First-principles data

r²SCAN predicts that a neutral O vacancy (next to 6 Mg) in Mg3ZnO4 (Pm-3m) (32-atom cell) has a calculated widest gap near the Fermi level of 1.945 eV and a calculated gap between filled and empty levels of 1.945 eV.

GGA-PBEsol gives the (001) surface of NbS2 (I41/amd) (11.9 Å film) a mean distance to the nearest neighbour of 2.391 Å, a distance between the film's outermost nuclei of 9.924 Å and a shortest distance between two atoms of 2.314 Å.

GGA-PBEsol predicts that Al2CuAu (001) (P2_1/m, no. 11) (18.9 Å film) (remark: doubtful) has a density of states within about 0.2 eV of the Fermi level of 0.254 states/eV per atom.

GGA-PBEsol predicts that the (010) surface of Ta2O5 (Pmmn) (19.7 Å film) has an electron affinity of 4.86 eV. Experimentally, Ta2O5 (phase not stated) has an electron affinity of 3.3 eV.

PET-MAD-S 1.6 (machine-learned potential) predicts that In5As3Sb2 (Cm, no. 8) has an elastic Debye temperature of 214.8 K.

PBE+D3(BJ) gives a sheet of YBr3 (C2/m) (3 layers) a mean distance to the nearest neighbour of 2.794 Å, a height between the outermost atoms of 16.01 Å and a mean spacing of the layers of 6.398 Å.

PW91 predicts that Pb2Ru (100) (P4_2/mnm, no. 136) (13.5 Å film) (remark: doubtful: it includes the strain energy of another functional's geometry) has a surface energy of 0.90 J/m2.

MACE-MPA-0 (machine-learned potential) predicts that a hydrogen-for-oxygen substitution (next to 2 Ca and 2 Hf) in Hf2CaO5 (Cmcm, no. 63) (1 in 20) has a substitution energy of 5.20 eV.

PET-OMAD-S+D3(BJ) (machine-learned potential) gives Zr3SSe5 (Cm, no. 8) a formation energy of -1.38 eV/atom.

r²SCAN+rVV10 gives a molybdenum-for-rhenium substitution in ReLiSrBaO6 (F-43m, no. 216) (1 in 4) (remark: doubtful: it includes the strain energy of another functional's geometry) a substitution energy of 0.20 eV.

r²SCAN gives a neutral molybdenum vacancy (site 1 of 2) in Mo3W2 (C2/m, no. 12) (25-atom cell, W-rich) (remark: doubtful: it includes the strain energy of another functional's geometry) a formation energy of 3.18 eV.

r²SCAN gives δ1-MoN (11-20) (10.0 Å film) a surface energy of 2.04 J/m2.

GGA-PBEsol predicts that a phosphorus-for-silicon substitution (site 1 of 3) in 6H-SiC (P6_3mc, no. 186) (1 in 24) has a substitution energy of 1.65 eV.

GGA-PBE predicts that ZnMgSi2N4 (P2/m, no. 10) has a density of 4.814 g/cm³, a mean distance to the nearest neighbour of 1.993 Å, a mean distance from Zn to its 6 nearest neighbours of 2.202 Å and a mean distance from Mg to its 6 nearest neighbours of 2.198 Å.

r²SCAN predicts that CdZnS2 (P3m1) has a volume of 22.4 Å³/atom.

GGA-PBE predicts that Al2PAs (11-20) (R3m, no. 160) (3.9 Å film) has a surface energy of 0.64 J/m2.

LDA gives a freestanding sheet of TiHf2S3Se3 (Cm, no. 8) (2 layers) an electron affinity of 5.67 eV.

r²SCAN+rVV10 predicts that Sn3PbTe4 (Pm-3m) (remark: doubtful: the cell and its end members may not have kept one structure) has an energy of mixing from SnTe and PbTe in the Fm-3m structure of 5.685 meV/atom.

GGA-PBEsol gives AlGaP2 (11-20) (P3m1, no. 156) (11.5 Å film) an electron affinity of 4.10 eV.

GGA-PBE predicts that a lead-for-scandium substitution in AlIn2ScO6 (R3, no. 146) (1 in 4) (remark: doubtful: it includes the strain energy of another functional's geometry) has a substitution energy of 7.40 eV.

PBE+SOC predicts that a boron-for-silicon substitution (next to 4 Si) in SiSn (I-4m2, no. 119) (16.7% B) has a density of states within about 0.4 eV of the Fermi level of 0.208 states/eV per atom.

PET-OMat-S (machine-learned potential) gives a neutral sulfur vacancy (site 1 of 3) in MoTiS3Te (P3m1, no. 156) (24-atom cell, from the pure elements) (remark: doubtful: it includes the strain energy of another functional's geometry) a formation energy of 1.27 eV.

LDA predicts that Pb2Al2La (10-11) (P-3m1, no. 164) (3.6 Å film) has a density of states within about 0.2 eV of the Fermi level of 0.684 states/eV per atom.

PET-OMat-S (machine-learned potential) gives PtRu (11-20) (P-6m2, no. 187) (8.2 Å film) a surface energy of 2.32 J/m2.